DFT results

- (111)-oriented fcc nickel surface, 10.0-Å-thick slab: DFT (PBEsol) surface energy σ 2.3 J/m2; vs experiment: Ni (Fm-3m): mean surface energy = 1.82 J/m²
- In2TeS in Pmn21, (100) surface, 8.4 Å film: PW91 E_vac − E_VBM 5.3 eV
- Co3Ni2Si10 in C2/m, Bi substituting for Si (site 5 of 5), 1 in 30: DFT (PBEsol) density of states within about 0.4 eV of the Fermi energy 0.228 states/eV per atom
- Li3As (lithium arsenide) in P6_3/mmc: PBE0 calculated energy gap 1.9 eV